DFT-r2SCAN run on AsGa4Sb3 (Pmm2, No. 25) finished: lowest optical phonon at the zone centre (negative if imaginary) = 56.15 cm⁻¹, mean lattice thermal conductivity at 300 K = 21.65 W/(m K), mean lattice thermal conductivity at 300 K with a single isotope of each element = 22.04 W/(m K); vs observed: GaAs0.25Sb0.75 (alloy, F-43m): thermal conductivity = 0.058 W/(cm K) (ceramic, 300 K, total, hot pressed)